Computed values

AlGaO3 [R3c, no. 161], ε_[0001] = -3%, uniaxial by PBEsol => mean transverse strain 0.654 %
Zn2SSe [P-4m2], -1.2% uniaxial strain along [001] by PBE => mean transverse strain 0.443 %
zircon-type ScPO4 [I41/amd], -0.75% uniaxial strain along [110] by PBEsol => mean transverse strain 0.265 %
Mo4N6WZr [P3m1, no. 156], ε_[1-100] = -1.2%, uniaxial by PBEsol => mean transverse strain 0.293 %
ordered In0.5Al0.5Sb [R3m, no. 160], ε_[0001] = -2%, uniaxial by PBE => mean transverse strain 0.451 %
FeNi2Pd [R3m, no. 160], ε_[0001] = -1%, uniaxial by r2SCAN => mean transverse strain 0.277 %
In3O6Sc [R3, no. 146], ε_[11-20] = +1%, uniaxial by LDA => mean transverse strain -0.360 %
AlInN3Sc [I4mm, no. 107], ε_[110] = +1%, uniaxial by PBEsol => mean transverse strain -0.273 %